Calculated properties

According to HSE06 on r2SCAN geometries, a Zn atom (bonded to 4 O; 3.72 Å from the defect) at an O vacancy (charge 0; the missing O was bonded to 2 Ga and 2 Zn; nearest metals Ga at 1.5 Å, Zn at 1.8 Å, Zn at 1.9 Å, Ga at 2.4 Å and Zn at 3.5 Å) in non-crystalline InGaZnO4 formed by cooling at 3 kelvin per picosecond (remark: such values missed their lab check; a learned potential made the glass) has a ⁶⁷Zn NQCC (C_Q) of 15.0 MHz.